DFT results

[r2SCAN ΔSCF on r2SCAN+rVV10 geometries] Rh(111) (clean surface), Cl atom (in Cl2OW; bonded to W) of reacted WOCl4 (split into Cl2OW (on Rh) and 2 × Cl (on Rh)), coverage 1.01 × 10¹⁴ cm⁻² (remark: not checked against measurements; other products may be lower): Cl 2p3/2 binding energy shift relative to Cl bonded to W in gas-phase WOCl₄ (work function of the adsorbate-free surface added) = -2.20 eV, Cl 2p3/2 BE shift, initial-state part (adsorbate-free surface WF added, reference: Cl bonded to W in gas-phase WOCl₄) = -0.10 eV, electronic relaxation part of the work-function-corrected chlorine 2p3/2 XPS shift vs. Cl attached to W in WOCl₄ vapour (Φ of the adsorbate-free surface added) = -2.10 eV
[HSE06 ΔSCF on r2SCAN+rVV10 geometries] HfO₂(001) (monoclinic, aminated, 3.8 bridging NH₂ + 3.8 bridging OH per nm²), Cl atom (bonded to Mo, and to Hf of the surface; accepting an H bond from N) of intact adsorbed MoO2Cl2, coverage 0.95 × 10¹⁴ cm⁻² (remark: not checked against measurements; the surface is metastable, as it has a lower form): Cl 2p3/2 binding energy shift relative to Cl bonded to Mo in gas-phase MoO₂Cl₂ = -3.77 eV
[RPBE ΔSCF on r2SCAN+rVV10 geometries] Co(0001) (clean surface), Cl atom (in Cl3OW; bonded to W) of reacted WOCl4 (split into Cl3OW (on Co) and Cl (on Co)), coverage 1.19 × 10¹⁴ cm⁻² (remark: not checked against measurements; other products may be lower): Cl 2p3/2 binding energy shift relative to Cl bonded to W in gas-phase WOCl₄ (work function of the adsorbate-free surface added) = -2.78 eV
[r2SCAN ΔSCF on r2SCAN+rVV10 geometries] hydroxylated α-Al₂O₃(0001) slab carrying 15.3 bridging OH groups per square nanometer of surface, Cl atom (in ClHSi; bonded to Si; accepting an H bond from O) of the adsorbed product of the step O-H* + O-SiHCl2* → (O)2SiHCl* + HCl (earlier: SiHCl3 binds at O-H and loses Cl as HCl), coverage 0.73 × 10¹⁴ cm⁻² (remark: not checked against measurements; the product may have lower forms): Cl 2p3/2 binding energy shift relative to Cl bonded to Si in gas-phase SiHCl₃ = -3.54 eV, initial-state component of the Cl 2p3/2 binding energy shift with respect to Cl bound to Si in gaseous SiHCl₃ = -2.48 eV, Cl 2p3/2 core-level shift minus its initial-state part, relative to Cl bonded to Si in gas-phase SiHCl₃ = -1.06 eV